## O monovacancy next to 2 La substituted for 2 Hf near the interface of amorphous InGa3Zn2O8 capped with amorphous HfO2, 0.2 Å into the amorphous HfO2 from interface 1
HSE06 results
remark: one site in one model; includes a wider rearrangement of the stack; a lower structure may be missing; a hybrid's energy for a metal is a doubtful reference; not checked against measurements
passivation reaction energy (negative if exothermic) exchanging atoms with double hcp La and hcp Hf (Fermi level at mid-gap of amorphous InGa3Zn2O8): 3.99 eV